Formula; Case; Theory; Remark; Length of the breaking B-F bond in the transition state [Å]; Imaginary frequency of the transition state (magnitude, rigid slab) [cm⁻¹]; Bader charge on the adsorbate in the transition state (net) [e]; Zero-point energy contribution to the forward activation barrier [eV]
dissociation of adsorbed BF into B* and F* on Mo(110) at a B precoverage of 23.2 nm⁻²; slab area 1.12 × 10⁻¹⁴ cm² per cell; rev-vdW-DF2; the barrier may be too high, as the path starts above the reactants' lowest state; 1.76; 235; -0.72; -0.02